| formula | symmetry | system | method | lowest optical phonon at the zone centre (negative if imaginary) [cm⁻¹] |
|---|---|---|---|---|
| Ga₂AlNAs₂ | P3m1 | - | MACE-MPA-0 (machine-learned potential) | 58.50 |
| SiGe | Pmma | -0.5% (001) biaxial strain | PET-OMat-S (machine-learned potential) | 100.0 |